Relaxed structures from a DFT study of a neutral O atom on Sb's site in clean GaSb(110)

They can include metastable forms and reference structures, such as a clean host or a free molecule. Learned potentials proposed many of the starting structures, and made any amorphous part.

A slab (Ga54H12OSb53, net moment 1 μB), relaxed in r2SCAN+rVV10 with the first 24 atoms held:
120
Lattice="12.9505 0 0 0 12.2098 0 0 0 32.5" pbc="T T F"
H 2.158 3.586 6
H 6.475 3.586 6
H 10.792 3.586 6
H 2.158 9.691 6
H 6.475 9.691 6
H 10.792 9.691 6
H 0 0.906 6.122
H 4.317 0.906 6.122
H 8.634 0.906 6.122
H 0 7.011 6.122
H 4.317 7.011 6.122
H 8.634 7.011 6.122
Ga 0 0 7.404
Ga 4.317 0 7.404
Ga 8.634 0 7.404
Sb 2.158 4.579 7.404
Sb 6.475 4.579 7.404
Sb 10.792 4.579 7.404
Ga 0 6.105 7.404
Ga 4.317 6.105 7.404
Ga 8.634 6.105 7.404
Sb 2.158 10.684 7.404
Sb 6.475 10.684 7.404
Sb 10.792 10.684 7.404
Ga 2.159 2.962 9.502
Ga 6.475 2.965 9.507
Ga 10.792 2.964 9.507
Ga 2.159 9.071 9.507
Ga 6.476 9.071 9.509
Ga 10.791 9.07 9.507
Sb 0 1.44 9.584
Sb 4.318 1.438 9.586
Sb 8.633 1.439 9.584
Sb 0 7.547 9.582
Sb 4.318 7.546 9.583
Sb 8.633 7.545 9.585
Sb 2.16 4.486 11.67
Sb 6.475 4.485 11.682
Sb 10.792 4.486 11.68
Ga 0 6.01 11.718
Ga 4.318 6.011 11.723
Ga 8.633 6.01 11.725
Sb 2.159 10.59 11.682
Sb 6.476 10.588 11.686
Sb 10.791 10.588 11.683
Ga -0.001 12.114 11.724
Ga 4.319 12.115 11.729
Ga 8.634 12.115 11.725
Ga 2.16 2.959 13.83
Ga 10.79 2.967 13.85
Ga 2.161 9.062 13.846
Ga 10.791 9.063 13.85
Sb 4.32 1.436 13.875
Sb 8.634 1.439 13.868
Sb 12.949 1.438 13.866
Ga 6.477 2.966 13.852
Sb 0 7.537 13.864
Sb 4.32 7.535 13.873
Sb 8.633 7.537 13.874
Ga 6.476 9.064 13.855
Sb 2.162 4.482 15.99
Sb 6.483 4.48 16.027
Sb 10.785 4.484 16.023
Ga 0 6.003 16.011
Ga 4.323 6.007 16.027
Ga 8.631 6.022 16.037
Sb 2.161 10.59 16.007
Sb 6.48 10.586 16.023
Sb 10.787 10.59 16.014
Ga 4.324 12.109 16.025
Ga 8.632 12.118 16.017
Ga 12.947 12.108 16.009
Ga 2.162 2.933 18.13
Sb 12.949 7.561 18.14
Sb 4.332 1.429 18.18
Sb 8.632 1.407 18.188
Sb 12.944 1.425 18.16
Ga 6.487 2.96 18.2
Ga 10.784 2.95 18.185
Sb 4.325 7.545 18.172
Sb 8.626 7.559 18.19
Ga 2.172 9.073 18.175
Ga 6.462 9.094 18.214
Ga 10.79 9.08 18.191
Sb 2.165 4.511 20.239
Sb 10.793 4.476 20.347
Ga 8.632 6.011 20.329
Ga 12.948 6.024 20.271
Ga 4.322 6.051 20.345
Sb 2.177 10.594 20.345
Ga 0.014 12.105 20.31
Ga 8.629 12.058 20.333
Sb 6.468 4.489 20.361
Sb 10.814 10.547 20.397
Sb 6.442 10.552 20.434
Ga 4.309 12.162 20.373
Sb 0.086 7.551 22.447
Sb 8.608 1.441 22.458
Sb 0.002 1.453 22.474
Sb 4.279 1.558 22.543
Ga 10.778 2.95 22.533
Ga 2.087 3.097 22.464
Sb 8.64 7.503 22.526
Ga 2.251 9.096 22.531
Ga 6.489 3.038 22.592
Sb 4.271 7.411 22.604
Ga 6.419 8.995 22.643
Ga 10.81 9.028 22.616
O 1.915 4.523 23.759
Ga 0.209 5.339 23.87
Ga 0.007 11.647 24.15
Ga 8.627 11.653 24.144
Ga 8.716 5.467 24.208
Ga 4.302 11.695 24.155
Ga 3.737 5.319 24.428
Sb 10.986 4.182 24.885
Sb 2.166 10.365 24.893
Sb 6.455 10.4 24.923
Sb 10.794 10.38 24.923
Sb 6.509 4.198 24.954

A slab (Ga54H12OSb53, net moment 1 μB), relaxed in r2SCAN+rVV10 with the first 24 atoms held:
120
Lattice="12.9505 0 0 0 12.2098 0 0 0 32.5" pbc="T T F"
H 2.158 3.586 6
H 6.475 3.586 6
H 10.792 3.586 6
H 2.158 9.691 6
H 6.475 9.691 6
H 10.792 9.691 6
H 0 0.906 6.122
H 4.317 0.906 6.122
H 8.634 0.906 6.122
H 0 7.011 6.122
H 4.317 7.011 6.122
H 8.634 7.011 6.122
Ga 0 0 7.404
Ga 4.317 0 7.404
Ga 8.634 0 7.404
Sb 2.158 4.579 7.404
Sb 6.475 4.579 7.404
Sb 10.792 4.579 7.404
Ga 0 6.105 7.404
Ga 4.317 6.105 7.404
Ga 8.634 6.105 7.404
Sb 2.158 10.684 7.404
Sb 6.475 10.684 7.404
Sb 10.792 10.684 7.404
Ga 2.159 2.966 9.507
Ga 6.474 2.965 9.507
Ga 10.793 2.963 9.506
Ga 2.16 9.069 9.508
Ga 6.474 9.067 9.5
Ga 10.792 9.071 9.507
Sb 0.002 1.44 9.584
Sb 4.315 1.44 9.584
Sb 8.633 1.441 9.585
Sb 0 7.547 9.583
Sb 4.316 7.542 9.591
Sb 8.634 7.546 9.58
Sb 2.158 4.488 11.681
Sb 6.475 4.487 11.68
Sb 10.794 4.483 11.68
Ga 4.316 6.012 11.742
Ga 8.637 6.01 11.717
Ga 12.949 6.011 11.721
Sb 2.157 10.582 11.689
Sb 6.473 10.591 11.666
Sb 10.792 10.593 11.68
Ga 0.003 12.114 11.725
Ga 4.313 12.113 11.722
Ga 8.632 12.117 11.727
Ga 2.158 2.962 13.844
Ga 6.47 2.961 13.844
Ga 10.795 2.96 13.848
Ga 6.474 9.064 13.821
Sb 0.003 1.432 13.871
Sb 4.313 1.433 13.867
Sb 8.634 1.439 13.874
Sb 4.318 7.537 13.899
Sb 8.638 7.546 13.855
Sb 12.942 7.533 13.87
Ga 2.155 9.057 13.858
Ga 10.797 9.078 13.851
Sb 2.155 4.491 16.008
Sb 6.473 4.486 16.008
Sb 10.778 4.463 16.025
Ga 8.637 6.009 15.994
Ga 12.935 6.001 16.02
Sb 2.158 10.573 16.029
Sb 6.48 10.602 15.966
Sb 10.807 10.6 16.022
Ga 0.023 12.13 16.035
Ga 4.307 12.11 16.015
Ga 8.641 12.115 16.022
Ga 4.311 6.006 16.065
Sb 8.635 7.53 18.14
Ga 6.483 9.076 18.106
Sb 4.3 1.43 18.166
Sb 8.597 1.395 18.201
Sb 0.037 1.477 18.173
Ga 6.457 2.942 18.153
Ga 10.78 2.916 18.191
Ga 2.196 3.04 18.216
Sb 12.94 7.531 18.168
Sb 4.322 7.571 18.217
Ga 2.139 9.074 18.219
Ga 10.787 9.073 18.188
Ga 8.693 5.931 20.241
Sb 6.522 4.425 20.334
Ga 0.019 6.003 20.321
Sb 6.371 10.465 20.33
Sb 10.768 10.631 20.335
Ga 4.282 12.105 20.315
Ga 12.944 12.162 20.33
Sb 10.838 4.409 20.364
Sb 2.259 4.578 20.403
Ga 4.497 6.138 20.439
Sb 2.121 10.583 20.394
Ga 8.541 12.059 20.368
O 4.865 7.149 22.091
Sb 8.592 7.513 22.337
Ga 6.17 8.637 22.316
Sb 12.886 7.647 22.403
Sb 4.304 1.438 22.494
Sb 8.578 1.384 22.55
Sb 0.023 1.465 22.514
Ga 10.696 9.134 22.51
Ga 10.77 2.932 22.607
Ga 2.186 3.047 22.581
Ga 6.467 2.995 22.59
Ga 2.151 9.113 22.633
Ga 4.525 5.968 23.551
Ga 12.942 5.64 24.044
Ga 8.473 11.407 24.037
Ga 8.726 5.572 24.059
Ga 4.199 11.552 24.078
Ga 12.873 11.643 24.173
Sb 2.388 4.75 24.64
Sb 6.255 10.02 24.636
Sb 6.417 4.556 24.765
Sb 10.85 4.297 24.909
Sb 10.705 10.311 24.89
Sb 2.054 10.368 24.999

A slab (Ga54H12OSb53, net moment 1 μB), relaxed in r2SCAN+rVV10 with the first 24 atoms held:
120
Lattice="12.9505 0 0 0 12.2098 0 0 0 32.5" pbc="T T F"
H 2.158 3.586 6
H 6.475 3.586 6
H 10.792 3.586 6
H 2.158 9.691 6
H 6.475 9.691 6
H 10.792 9.691 6
H 0 0.906 6.122
H 4.317 0.906 6.122
H 8.634 0.906 6.122
H 0 7.011 6.122
H 4.317 7.011 6.122
H 8.634 7.011 6.122
Ga 0 0 7.404
Ga 4.317 0 7.404
Ga 8.634 0 7.404
Sb 2.158 4.579 7.404
Sb 6.475 4.579 7.404
Sb 10.792 4.579 7.404
Ga 0 6.105 7.404
Ga 4.317 6.105 7.404
Ga 8.634 6.105 7.404
Sb 2.158 10.684 7.404
Sb 6.475 10.684 7.404
Sb 10.792 10.684 7.404
Ga 2.159 2.968 9.506
Ga 6.474 2.968 9.506
Ga 10.792 2.963 9.507
Ga 2.161 9.065 9.501
Ga 6.473 9.065 9.501
Ga 10.792 9.071 9.505
Sb 0.002 1.441 9.586
Sb 4.317 1.443 9.58
Sb 8.631 1.441 9.586
Sb 4.317 7.538 9.6
Sb 8.635 7.545 9.581
Sb 12.949 7.545 9.581
Sb 2.158 4.49 11.68
Sb 6.476 4.49 11.68
Sb 10.792 4.476 11.684
Ga 8.639 6.01 11.72
Ga 12.945 6.01 11.72
Sb 2.161 10.585 11.672
Sb 6.473 10.585 11.672
Sb 10.792 10.598 11.674
Ga 0.005 12.115 11.727
Ga 4.317 12.112 11.713
Ga 8.628 12.115 11.727
Ga 4.317 6.015 11.763
Ga 2.162 2.962 13.839
Ga 6.472 2.962 13.839
Ga 2.161 9.059 13.833
Ga 6.472 9.059 13.833
Ga 10.792 9.086 13.843
Sb 0.007 1.43 13.88
Sb 4.317 1.433 13.854
Sb 8.626 1.429 13.88
Ga 10.792 2.949 13.852
Sb 4.317 7.532 13.935
Sb 8.642 7.546 13.858
Sb 12.942 7.546 13.858
Sb 2.152 4.498 15.996
Sb 6.482 4.498 15.996
Sb 10.792 4.464 16.02
Ga 8.646 6.011 16.002
Ga 12.938 6.011 16.002
Sb 2.167 10.573 15.996
Sb 6.466 10.573 15.996
Sb 10.792 10.609 16.014
Ga 0.019 12.119 16.043
Ga 4.317 12.112 16
Ga 8.614 12.118 16.042
Ga 4.317 6.009 16.127
Sb 4.317 1.487 18.111
Sb 8.636 7.53 18.149
Sb 12.948 7.53 18.149
Ga 2.184 9.032 18.145
Ga 6.45 9.032 18.145
Sb 0.036 1.449 18.197
Sb 8.598 1.449 18.197
Ga 10.792 2.933 18.195
Ga 2.181 3.029 18.183
Ga 6.453 3.029 18.183
Ga 10.792 9.059 18.155
Sb 4.317 7.479 18.364
Ga 4.317 12.171 20.238
Ga 8.648 5.974 20.286
Ga 12.936 5.974 20.286
Sb 2.204 10.591 20.266
Sb 6.429 10.591 20.265
Sb 10.792 10.591 20.309
Ga 0.015 12.102 20.34
Ga 8.619 12.102 20.34
Sb 10.792 4.427 20.368
Sb 2.198 4.544 20.367
Sb 6.436 4.544 20.367
Ga 4.317 6.289 20.848
O 4.317 8.067 22.043
Sb 0.152 7.624 22.344
Sb 8.482 7.624 22.344
Ga 2.618 8.992 22.35
Ga 6.016 8.992 22.35
Sb 4.317 1.479 22.425
Sb 0.015 1.407 22.52
Sb 8.619 1.407 22.52
Ga 2.133 3.006 22.545
Ga 6.5 3.006 22.544
Ga 10.792 9.061 22.474
Ga 10.792 2.946 22.603
Ga 4.317 5.589 23.405
Ga 8.654 5.624 23.993
Ga 12.93 5.624 23.994
Ga 0.038 11.468 24.037
Ga 8.596 11.468 24.037
Ga 4.317 11.65 24.054
Sb 2.245 4.538 24.72
Sb 6.389 4.538 24.72
Sb 2.27 10.181 24.731
Sb 6.364 10.182 24.73
Sb 10.792 10.27 24.849
Sb 10.792 4.372 24.864

A slab (Ga54H12OSb53, net moment 1 μB), relaxed in r2SCAN+rVV10 with the first 24 atoms held:
120
Lattice="12.9505 0 0 0 12.2098 0 0 0 32.5" pbc="T T F"
H 2.158 3.586 6
H 6.475 3.586 6
H 10.792 3.586 6
H 2.158 9.691 6
H 6.475 9.691 6
H 10.792 9.691 6
H 0 0.906 6.122
H 4.317 0.906 6.122
H 8.634 0.906 6.122
H 0 7.011 6.122
H 4.317 7.011 6.122
H 8.634 7.011 6.122
Ga 0 0 7.404
Ga 4.317 0 7.404
Ga 8.634 0 7.404
Sb 2.158 4.579 7.404
Sb 6.475 4.579 7.404
Sb 10.792 4.579 7.404
Ga 0 6.105 7.404
Ga 4.317 6.105 7.404
Ga 8.634 6.105 7.404
Sb 2.158 10.684 7.404
Sb 6.475 10.684 7.404
Sb 10.792 10.684 7.404
Ga 2.159 2.975 9.531
Ga 6.477 2.967 9.506
Ga 10.788 2.969 9.508
Ga 2.16 9.065 9.502
Ga 6.471 9.068 9.506
Ga 10.795 9.068 9.506
Sb 0 1.448 9.58
Sb 4.316 1.446 9.582
Sb 8.633 1.441 9.581
Sb 0.003 7.542 9.581
Sb 4.316 7.538 9.585
Sb 8.633 7.548 9.581
Sb 2.158 4.477 11.737
Sb 6.482 4.48 11.684
Sb 10.786 4.492 11.68
Ga 0.004 6.006 11.717
Ga 4.318 6.001 11.725
Ga 8.628 6.025 11.727
Sb 2.159 10.589 11.67
Sb 6.469 10.589 11.68
Sb 10.796 10.592 11.676
Ga 0.005 12.117 11.711
Ga 4.312 12.116 11.716
Ga 8.632 12.109 11.714
Ga 6.487 2.943 13.845
Ga 10.791 2.954 13.835
Sb 0.001 7.548 13.846
Ga 2.162 9.072 13.837
Ga 10.796 9.073 13.843
Sb 0.004 1.436 13.857
Sb 4.316 1.437 13.864
Sb 8.647 1.411 13.865
Ga 2.162 2.959 13.939
Sb 4.309 7.533 13.864
Sb 8.62 7.565 13.87
Ga 6.448 9.089 13.863
Sb 6.468 4.473 15.997
Sb 10.797 4.476 15.992
Ga 0.007 6.003 15.971
Ga 4.313 6.005 16.013
Ga 8.632 5.985 15.982
Sb 2.161 10.583 16.012
Sb 6.436 10.633 16.026
Sb 10.837 10.55 16.037
Ga 0.021 12.123 16
Ga 8.653 12.067 16.008
Ga 4.262 12.192 16.056
Sb 2.15 4.484 16.151
Sb 8.599 1.42 18.121
Sb 8.661 7.523 18.116
Sb 12.919 1.446 18.156
Sb 4.208 1.561 18.219
Ga 10.746 2.939 18.152
Ga 6.453 2.964 18.174
Sb 0.105 7.393 18.191
Sb 4.357 7.528 18.15
Ga 2.187 9.027 18.158
Ga 10.87 8.956 18.18
Ga 6.513 9.061 18.155
Ga 1.993 3.14 18.514
O 1.605 4.107 20.193
Ga 0.281 5.599 20.218
Ga 4.338 12.086 20.232
Ga 12.911 12.051 20.233
Sb 10.831 4.442 20.318
Sb 6.538 4.499 20.316
Ga 4.311 5.954 20.275
Ga 8.699 6.041 20.283
Sb 10.777 10.523 20.29
Sb 2.161 10.572 20.299
Sb 6.501 10.576 20.307
Ga 8.647 12.106 20.262
Ga 2.007 3.195 21.906
Sb 4.212 1.603 22.226
Sb 12.939 1.475 22.302
Sb 0.12 7.438 22.271
Sb 8.613 1.438 22.419
Sb 4.376 7.601 22.374
Ga 6.46 2.995 22.496
Ga 10.765 2.967 22.521
Sb 8.667 7.56 22.454
Ga 10.89 9.006 22.458
Ga 2.193 9.09 22.512
Ga 6.526 9.144 22.542
Ga 12.928 5.549 24.038
Ga 4.352 5.571 23.992
Ga 0.054 11.713 24.02
Ga 4.242 11.836 23.965
Ga 8.637 5.531 24.112
Ga 8.665 11.629 24.071
Sb 2.167 4.166 24.4
Sb 2.189 10.436 24.818
Sb 10.874 10.364 24.771
Sb 6.401 10.539 24.816
Sb 6.458 4.264 24.851
Sb 10.806 4.251 24.868

A slab (Ga54H12OSb53, net moment 1 μB), relaxed in r2SCAN+rVV10 with the first 24 atoms held:
120
Lattice="12.9505 0 0 0 12.2098 0 0 0 32.5" pbc="T T F"
H 2.158 3.586 6
H 6.475 3.586 6
H 10.792 3.586 6
H 2.158 9.691 6
H 6.475 9.691 6
H 10.792 9.691 6
H 0 0.906 6.122
H 4.317 0.906 6.122
H 8.634 0.906 6.122
H 0 7.011 6.122
H 4.317 7.011 6.122
H 8.634 7.011 6.122
Ga 0 0 7.404
Ga 4.317 0 7.404
Ga 8.634 0 7.404
Sb 2.158 4.579 7.404
Sb 6.475 4.579 7.404
Sb 10.792 4.579 7.404
Ga 0 6.105 7.404
Ga 4.317 6.105 7.404
Ga 8.634 6.105 7.404
Sb 2.158 10.684 7.404
Sb 6.475 10.684 7.404
Sb 10.792 10.684 7.404
Ga 2.158 2.966 9.513
Ga 6.477 2.969 9.51
Ga 10.79 2.969 9.51
Ga 2.158 9.067 9.504
Ga 6.475 9.069 9.507
Ga 10.792 9.069 9.507
Sb 4.318 1.443 9.586
Sb 8.634 1.443 9.581
Sb 12.949 1.443 9.586
Sb 0 7.543 9.579
Sb 4.317 7.543 9.579
Sb 8.634 7.545 9.583
Sb 2.158 4.479 11.696
Sb 6.483 4.484 11.689
Sb 10.784 4.484 11.689
Ga 4.319 6.003 11.712
Ga 8.634 6.027 11.735
Ga 12.949 6.003 11.712
Sb 2.158 10.592 11.674
Sb 6.477 10.592 11.679
Sb 10.79 10.592 11.679
Ga -0.001 12.113 11.725
Ga 4.318 12.113 11.725
Ga 8.634 12.117 11.717
Sb 4.322 7.551 13.837
Sb 12.946 7.551 13.837
Ga 2.158 9.071 13.839
Sb 4.321 1.429 13.876
Sb 8.634 1.407 13.879
Sb 12.946 1.429 13.876
Ga 2.158 2.94 13.863
Ga 6.483 2.95 13.853
Ga 10.784 2.95 13.853
Sb 8.634 7.564 13.883
Ga 6.464 9.091 13.859
Ga 10.803 9.091 13.859
Sb 2.158 4.502 16.007
Sb 6.47 4.463 16.019
Sb 10.797 4.463 16.019
Ga 4.32 6.011 15.963
Ga 8.634 5.983 15.998
Ga 12.947 6.011 15.964
Sb 2.158 10.593 16.012
Ga 8.634 12.058 16.024
Sb 6.43 10.588 16.053
Sb 10.837 10.587 16.054
Ga 0.041 12.168 16.07
Ga 4.275 12.168 16.07
Ga 2.158 9.024 18.138
Sb 8.634 1.394 18.153
Sb 0.088 1.541 18.228
Sb 4.229 1.541 18.228
Ga 6.481 2.917 18.188
Ga 10.786 2.918 18.188
Sb 0.037 7.454 18.154
Sb 4.28 7.455 18.154
Sb 8.634 7.494 18.156
Ga 6.45 8.992 18.188
Ga 10.817 8.992 18.188
Ga 2.159 3.3 18.39
O 2.159 4.71 19.753
Ga 0.434 5.656 20.107
Ga 3.884 5.657 20.107
Sb 6.352 4.44 20.329
Sb 10.915 4.44 20.329
Ga 8.634 5.9 20.262
Sb 2.158 10.504 20.346
Sb 6.455 10.545 20.326
Sb 10.812 10.545 20.326
Ga 0.036 12.075 20.269
Ga 4.281 12.075 20.269
Ga 8.634 12.061 20.293
Sb 0.079 7.372 22.237
Sb 4.237 7.372 22.237
Sb 8.634 7.49 22.374
Sb 4.371 1.353 22.488
Sb 8.633 1.378 22.466
Sb 12.896 1.353 22.488
Ga 6.495 2.967 22.546
Ga 10.772 2.967 22.547
Ga 6.414 8.95 22.458
Ga 10.853 8.95 22.458
Ga 2.158 8.981 22.552
Ga 2.158 2.585 23.114
Ga 4.362 5.515 24.057
Ga 8.634 5.534 24.1
Ga 12.905 5.515 24.057
Ga 4.334 11.508 24.134
Ga 8.633 11.517 24.095
Ga 12.933 11.508 24.134
Sb 6.481 10.192 24.843
Sb 10.786 10.192 24.843
Sb 6.488 4.236 24.902
Sb 10.779 4.236 24.903
Sb 2.158 10.256 24.895
Sb 2.158 4.372 24.974

A slab (Ga54H12OSb53, net moment 1 μB), relaxed in r2SCAN+rVV10 with the first 24 atoms held:
120
Lattice="12.9505 0 0 0 12.2098 0 0 0 32.5" pbc="T T F"
H 2.158 3.586 6
H 6.475 3.586 6
H 10.792 3.586 6
H 2.158 9.691 6
H 6.475 9.691 6
H 10.792 9.691 6
H 0 0.906 6.122
H 4.317 0.906 6.122
H 8.634 0.906 6.122
H 0 7.011 6.122
H 4.317 7.011 6.122
H 8.634 7.011 6.122
Ga 0 0 7.404
Ga 4.317 0 7.404
Ga 8.634 0 7.404
Sb 2.158 4.579 7.404
Sb 6.475 4.579 7.404
Sb 10.792 4.579 7.404
Ga 0 6.105 7.404
Ga 4.317 6.105 7.404
Ga 8.634 6.105 7.404
Sb 2.158 10.684 7.404
Sb 6.475 10.684 7.404
Sb 10.792 10.684 7.404
Ga 2.163 2.966 9.506
Ga 6.47 2.966 9.503
Ga 10.792 2.961 9.5
Ga 2.162 9.06 9.502
Ga 6.468 9.062 9.499
Ga 10.797 9.079 9.51
Sb 0.005 1.443 9.581
Sb 4.316 1.441 9.577
Sb 8.631 1.444 9.579
Sb 4.317 7.531 9.62
Sb 12.947 7.54 9.584
Sb 8.637 7.55 9.58
Sb 2.161 4.489 11.682
Sb 6.47 4.487 11.675
Sb 10.779 4.461 11.679
Ga 8.634 6.003 11.707
Ga 12.939 5.993 11.717
Sb 2.167 10.579 11.673
Sb 6.473 10.593 11.66
Sb 10.804 10.613 11.678
Ga 0.029 12.134 11.73
Ga 4.312 12.116 11.71
Ga 8.627 12.118 11.715
Ga 4.313 6.011 11.808
Ga 10.774 2.908 13.834
Ga 6.452 2.969 13.835
Sb 0.004 7.531 13.845
Sb 8.628 7.534 13.841
Ga 10.792 9.047 13.81
Ga 2.163 9.06 13.84
Ga 6.466 9.062 13.808
Sb 4.313 1.427 13.861
Sb 8.587 1.396 13.886
Sb 0.042 1.474 13.87
Ga 2.213 3.039 13.891
Sb 4.326 7.542 14.002
Sb 6.499 4.495 16.009
Sb 10.826 4.456 15.967
Ga 0.018 6.004 15.995
Ga 8.679 5.974 15.969
Sb 6.368 10.44 16.048
Sb 2.126 10.564 16.001
Sb 10.764 10.577 15.961
Ga 8.549 12.007 16.011
Ga 4.287 12.073 15.984
Ga 12.923 12.103 15.978
Sb 2.268 4.612 16.07
Ga 4.479 6.198 16.353
O 4.867 7.152 18.045
Sb 4.31 1.425 18.102
Sb 8.63 1.387 18.099
Sb 12.944 1.436 18.1
Ga 6.495 2.918 18.121
Ga 10.78 2.937 18.127
Ga 2.153 2.955 18.116
Sb 8.591 7.497 18.104
Sb 12.895 7.56 18.108
Ga 6.188 8.648 18.098
Ga 2.189 8.981 18.137
Ga 10.725 9.086 18.133
Ga 4.458 6.21 19.735
Sb 6.473 4.508 20.218
Sb 2.266 4.614 20.153
Ga 0.007 6.003 20.219
Ga 8.671 5.976 20.239
Sb 6.358 10.424 20.184
Ga 8.531 12.012 20.188
Ga 4.28 12.072 20.22
Ga 12.908 12.121 20.234
Sb 10.816 4.445 20.293
Sb 2.105 10.573 20.259
Sb 10.752 10.58 20.303
Sb 4.307 7.557 22.077
Sb 8.556 1.442 22.316
Sb 0.042 1.523 22.346
Sb 4.304 1.449 22.351
Ga 2.22 3.101 22.405
Sb 8.621 7.559 22.376
Sb 12.938 7.554 22.379
Ga 10.756 2.947 22.484
Ga 6.42 3.037 22.462
Ga 2.159 9.086 22.451
Ga 6.439 9.081 22.47
Ga 10.782 9.091 22.509
Ga 4.294 5.598 23.855
Ga 12.915 5.537 24.037
Ga 8.617 5.553 24.044
Ga 0.048 11.703 24.012
Ga 4.308 11.663 24.046
Ga 8.595 11.675 24.029
Sb 10.756 4.246 24.823
Sb 2.183 4.329 24.772
Sb 6.409 4.336 24.787
Sb 2.166 10.356 24.803
Sb 6.456 10.361 24.81
Sb 10.804 10.467 24.795

A slab (Ga54H12OSb53, net moment 1 μB), relaxed in r2SCAN+rVV10 with the first 24 atoms held:
120
Lattice="12.9505 0 0 0 12.2098 0 0 0 32.5" pbc="T T F"
H 2.158 3.586 6
H 6.475 3.586 6
H 10.792 3.586 6
H 2.158 9.691 6
H 6.475 9.691 6
H 10.792 9.691 6
H 0 0.906 6.122
H 4.317 0.906 6.122
H 8.634 0.906 6.122
H 0 7.011 6.122
H 4.317 7.011 6.122
H 8.634 7.011 6.122
Ga 0 0 7.404
Ga 4.317 0 7.404
Ga 8.634 0 7.404
Sb 2.158 4.579 7.404
Sb 6.475 4.579 7.404
Sb 10.792 4.579 7.404
Ga 0 6.105 7.404
Ga 4.317 6.105 7.404
Ga 8.634 6.105 7.404
Sb 2.158 10.684 7.404
Sb 6.475 10.684 7.404
Sb 10.792 10.684 7.404
Ga 2.159 2.964 9.509
Ga 6.475 2.964 9.509
Ga 10.792 2.964 9.501
Ga 2.158 9.061 9.497
Ga 6.475 9.061 9.497
Ga 10.792 9.087 9.519
Sb -0.001 1.444 9.58
Sb 4.317 1.444 9.576
Sb 8.634 1.444 9.58
Sb 4.317 7.536 9.603
Sb 8.641 7.544 9.586
Sb 12.943 7.544 9.586
Sb 2.154 4.479 11.689
Sb 6.48 4.479 11.689
Sb 10.792 4.453 11.689
Ga 8.642 5.996 11.719
Ga 12.942 5.996 11.719
Sb 2.155 10.598 11.653
Sb 6.478 10.598 11.653
Sb 10.792 10.618 11.698
Ga 0.015 12.142 11.733
Ga 4.317 12.12 11.711
Ga 8.618 12.142 11.733
Ga 4.317 5.988 11.753
Ga 10.792 9.033 13.822
Ga 2.159 9.056 13.791
Ga 6.475 9.056 13.791
Sb 0.052 1.438 13.905
Sb 8.582 1.438 13.905
Sb 4.317 1.45 13.853
Ga 10.792 2.905 13.852
Ga 2.206 3.032 13.909
Ga 6.427 3.033 13.909
Sb 0.004 7.515 13.861
Sb 4.317 7.55 13.892
Sb 8.629 7.515 13.861
Sb 10.792 4.433 15.997
Ga 8.638 5.961 16.006
Ga 12.946 5.961 16.006
Sb 2.208 10.517 15.979
Sb 6.426 10.517 15.979
Sb 10.792 10.529 15.997
Ga 0.019 12.031 16.009
Ga 8.614 12.031 16.009
Ga 4.317 12.096 15.963
Sb 2.248 4.595 16.101
Sb 6.386 4.595 16.1
Ga 4.317 6.383 16.296
O 4.317 7.871 17.617
Ga 2.58 8.806 18.005
Ga 6.054 8.806 18.005
Sb 0.022 1.37 18.121
Sb 4.317 1.38 18.131
Sb 8.611 1.37 18.121
Ga 10.792 2.874 18.141
Sb 0.136 7.499 18.121
Sb 8.498 7.499 18.121
Ga 2.169 2.922 18.162
Ga 6.465 2.922 18.162
Ga 10.792 8.978 18.151
Ga 0.017 5.925 20.24
Ga 4.317 5.95 20.205
Ga 8.617 5.925 20.24
Sb 2.266 10.367 20.218
Sb 6.368 10.367 20.218
Ga 0.066 11.926 20.177
Ga 8.568 11.926 20.177
Sb 2.168 4.393 20.345
Sb 6.466 4.393 20.345
Sb 10.792 4.406 20.281
Sb 10.792 10.48 20.31
Ga 4.317 12.035 20.266
Sb 0.027 1.288 22.342
Sb 8.606 1.288 22.342
Sb 4.317 1.363 22.423
Ga 10.792 2.82 22.425
Sb 4.317 7.446 22.395
Sb 0 7.46 22.41
Sb 8.633 7.46 22.41
Ga 2.171 8.99 22.51
Ga 6.462 8.99 22.51
Ga 10.792 8.999 22.538
Ga 2.148 2.887 22.552
Ga 6.485 2.887 22.552
Ga 4.317 5.444 24.073
Ga 8.642 5.428 24.062
Ga 12.943 5.428 24.062
Ga 8.636 11.546 24.081
Ga 12.948 11.547 24.081
Ga 4.317 11.559 24.09
Sb 10.792 4.092 24.782
Sb 2.155 4.181 24.875
Sb 6.479 4.181 24.875
Sb 2.16 10.271 24.851
Sb 6.473 10.271 24.851
Sb 10.792 10.278 24.883
